DFT results

According to PBE0, Sb2SSe2 (space group C2/m) has a median optical transition energy of 3.324 eV. According to DFT (LDA), the (11-20) Rh3Cu surface (space group R-3m) (film thickness 8.0 Å) has a D(E) averaged from about 0.2 eV below to about 0.2 eV above EF of 1.452 states/eV per atom. At the r2SCAN-L level, Rb2Al2Se3S (space group P1) shows a formation enthalpy of -1.34 eV atom⁻¹. At the r2SCAN+D4+SOC level, InGa2Sb3 (space group Cmc21) (remark: doubtful: it includes the strain energy of another functional's geometry) shows a formation enthalpy of -0.19 eV atom⁻¹. At the DFT-HSE06 level, Au3Ag3Al2 (space group P-62m) shows a D(E) averaged from about 0.4 eV below to about 0.4 eV above EF of 0.183 states/eV per atom. According to mBEEF, the (010) Ba2CaUO6 surface (space group P21/c) (film thickness 12.2 Å) (remark: doubtful: it includes the strain energy of another functional's geometry) has a specific surface energy of 1.03 J/m². At the DFT-PBEsol level, a hydrogen-on-nitrogen substitution (next to 2 Mg and 4 Zr) in MgZr4N5 (space group I4/m) (site fraction 1/15) shows an energy of substitution of 3.25 eV. At the optB88-vdW level, an aluminum-on-indium substitution in PdZnIn4 (space group P4/mmm) (site fraction 1/16) (remark: doubtful: it includes the strain energy of another functional's geometry) shows an energy of substitution of -0.05 eV.